{"compound": "(0001) surface of ruthenium with all fcc hollow sites occupied by hydrogen atoms", "system": "reaction Ru(dmbd)(CO)3 → Ru(dmbd)(CO)2* + CO* (Ru(dmbd)(CO)3 = tricarbonyl(2,3-dimethylbutadiene)ruthenium), 1.01 nm² cell", "method": "r2SCAN+rVV10", "remark": "the saddle may be that of another motion", "partial charge of the reacting C atom at the transition state from Bader analysis [e]": 0.97}